First-principles data

scalar-relativistic PBE0 run on sulfur–vanadium neutral-atom pair in isolation, lowest-energy state found, zero impact parameter, as a function of c.m. collision energy (remark: not checked against measurements) finished: internuclear separation at closest approach for E = 1000 eV = 0.4601 angstrom, internuclear separation at closest approach for E = 3000 eV = 0.3017 angstrom
scalar-relativistic Hartree-Fock run on an isolated pair of neutral Ga and Hg atoms, lowest electronic state found, head-on collision, by centre-of-mass energy (remark: not checked against measurements) finished: internuclear separation at closest approach for E = 1000 eV = 0.677 angstrom, internuclear separation at closest approach for E = 3000 eV = 0.4997 angstrom
scalar-relativistic MP2 run on argon–strontium neutral-atom pair in isolation, lowest-energy state found, zero impact parameter, as a function of c.m. collision energy (remark: not checked against measurements) finished: internuclear separation at closest approach for E = 1 eV = 2.496 angstrom, internuclear separation at closest approach for E = 3 eV = 2.144 angstrom, internuclear separation at closest approach for E = 10 eV = 1.788 angstrom, internuclear separation at closest approach for E = 30 eV = 1.454 angstrom, internuclear separation at closest approach for E = 300 eV = 0.809 angstrom, internuclear separation at closest approach for E = 1000 eV = 0.544 angstrom
scalar-relativistic CCSD(T) run on nickel–hafnium neutral-atom pair in isolation, lowest-energy state found, zero impact parameter, as a function of c.m. collision energy (remark: not checked against measurements; lacks spin-orbit coupling, which matters here; less sure, as one determinant describes the pair poorly) finished: internuclear separation at closest approach for E = 3 eV = 1.599 angstrom, internuclear separation at closest approach for E = 10 eV = 1.450 angstrom
scalar-relativistic ωB97M-V run on boron–tellurium neutral-atom pair in isolation, lowest-energy state found, zero impact parameter, as a function of c.m. collision energy (remark: not checked against measurements) finished: internuclear separation at closest approach for E = 1 eV = 1.518 angstrom, internuclear separation at closest approach for E = 3 eV = 1.459 angstrom, internuclear separation at closest approach for E = 10 eV = 1.326 angstrom, internuclear separation at closest approach for E = 30 eV = 1.128 angstrom, internuclear separation at closest approach for E = 100 eV = 0.852 angstrom, internuclear separation at closest approach for E = 300 eV = 0.622 angstrom
scalar-relativistic ωB97M-V run on boron–indium neutral-atom pair in isolation, lowest-energy state found, zero impact parameter, as a function of c.m. collision energy (remark: not checked against measurements) finished: internuclear separation at closest approach for E = 1 eV = 1.695 angstrom, internuclear separation at closest approach for E = 3 eV = 1.575 angstrom, internuclear separation at closest approach for E = 10 eV = 1.354 angstrom, internuclear separation at closest approach for E = 30 eV = 1.096 angstrom, internuclear separation at closest approach for E = 100 eV = 0.821 angstrom, internuclear separation at closest approach for E = 300 eV = 0.609 angstrom
scalar-relativistic PBE0 run on ruthenium–rhodium neutral-atom pair in isolation, lowest-energy state found, zero impact parameter, as a function of c.m. collision energy (remark: not checked against measurements) finished: internuclear separation at closest approach for E = 1000 eV = 0.689 angstrom, internuclear separation at closest approach for E = 3000 eV = 0.4907 angstrom
scalar-relativistic CCSD(T) run on an isolated pair of neutral F and Cs atoms, lowest electronic state found, head-on collision, by centre-of-mass energy (remark: not checked against measurements) finished: internuclear separation at closest approach for E = 1 eV = 1.599 angstrom, internuclear separation at closest approach for E = 3 eV = 1.531 angstrom, internuclear separation at closest approach for E = 10 eV = 1.379 angstrom, internuclear separation at closest approach for E = 30 eV = 1.183 angstrom, internuclear separation at closest approach for E = 100 eV = 0.951 angstrom, internuclear separation at closest approach for E = 300 eV = 0.728 angstrom
scalar-relativistic ωB97M-V run on phosphorus–titanium neutral-atom pair in isolation, lowest-energy state found, zero impact parameter, as a function of c.m. collision energy (remark: not checked against measurements) finished: internuclear separation at closest approach for E = 1 eV = 1.656 angstrom, internuclear separation at closest approach for E = 3 eV = 1.577 angstrom, internuclear separation at closest approach for E = 10 eV = 1.409 angstrom, internuclear separation at closest approach for E = 30 eV = 1.181 angstrom, internuclear separation at closest approach for E = 100 eV = 0.927 angstrom, internuclear separation at closest approach for E = 300 eV = 0.688 angstrom
scalar-relativistic Hartree-Fock run on lithium–rhodium neutral-atom pair in isolation, lowest-energy state found, zero impact parameter, as a function of c.m. collision energy (remark: not checked against measurements) finished: internuclear separation at closest approach for E = 1 eV = 1.873 angstrom, internuclear separation at closest approach for E = 3 eV = 1.578 angstrom, internuclear separation at closest approach for E = 10 eV = 1.218 angstrom, internuclear separation at closest approach for E = 30 eV = 0.955 angstrom, internuclear separation at closest approach for E = 100 eV = 0.703 angstrom, internuclear separation at closest approach for E = 300 eV = 0.4991 angstrom
scalar-relativistic r2SCAN run on tellurium–mercury neutral-atom pair in isolation, lowest-energy state found, zero impact parameter, as a function of c.m. collision energy (remark: not checked against measurements) finished: internuclear separation at closest approach for E = 1000 eV = 0.776 angstrom, internuclear separation at closest approach for E = 3000 eV = 0.570 angstrom
scalar-relativistic r2SCAN run on nitrogen–copper neutral-atom pair in isolation, lowest-energy state found, zero impact parameter, as a function of c.m. collision energy (remark: not checked against measurements) finished: internuclear separation at closest approach for E = 1000 eV = 0.3699 angstrom, internuclear separation at closest approach for E = 3000 eV = 0.2289 angstrom